Computed values

1. baddeleyite (O₂Zr), complex of an O vacancy and an interstitial H atom (V_O–Hᵢ), charge -2, spin 1/2, on the O site with 4 Zr at a mean 2.21 Å, about C1 symmetry, nucleus: Zr with 1 H at 1.98 Å and 6 O at 2.12 to 2.31 Å, 3.28 Å from the atom with the most spin: PBEsol on HSE06 geometries (remark: hardly checked against measurements for such a metal; the orbital term is left out, and may be large; the isotropic part lacks core polarization) anisotropic component (A∥ − A_iso)/2 of the ⁹¹Zr hyperfine tensor -5.00 MHz